Computed values

F8 Tl2 Zn3 (#12) was studied in r²SCAN+U, scaled to measurement, where its Mn²⁺ emission energy (r2SCAN+U) equals 2.01 eV. Within HSE06, Al3 Ba1 Li1 N4 (#84) is found to have a computed minimum direct band gap of 3.59 eV. Bi1 Li8 O12 Pb2 Tl1 (#3) was studied in r2SCAN, where its formation energy from the elements equals -1.6 eV atom⁻¹. Within r2SCAN, Hg3 Pt1 Sr1 Te1 (#63) is found to have a formation energy from the elements of -0.7 eV atom⁻¹.